crystal, symmetry, functional, density of states within about 0.2 eV of the Fermi level [states/eV per atom], mean Fermi velocity [10⁵ m/s]
Ba-Mg-Zn compound BaMgZn₂, "R3m, rhombohedral", TM, 0.751, 3.949